{"formula": "polar orthorhombic (Pca21) Hf0.5Zr0.5O2 with La on 6.25% of the cation sites and compensating vacancies on 1.56% of the O sites", "case": "(001) film at 0% biaxial strain, one quasi-random Hf15Zr15La2O63 cell", "xc": "r²SCAN+rVV10", "effective coordination number around La": 6.5, "average bond length lav of La [Å]": 2.393, "effective coordination number around Hf": 6.7, "average bond length lav of Hf [Å]": 2.133, "effective coordination number around Zr": 6.5, "average bond length lav of Zr [Å]": 2.141}
{"formula": "tetragonal (P42/nmc) ZrO2 with La on 12.5% of the cation sites and compensating vacancies on 3.12% of the O sites, with the dopants clustered on neighbouring sites", "case": "σ = 0, Zr28La4O62 supercell", "xc": "r²SCAN+rVV10", "remark": "the tetragonal cell is distorted, and is tetragonal only on average", "effective coordination number around La": 7.4, "average bond length lav of La [Å]": 2.431, "effective coordination number around Zr": 6.5, "average bond length lav of Zr [Å]": 2.148, "effective coordination number around O": 3.3, "average bond length lav of O [Å]": 2.167}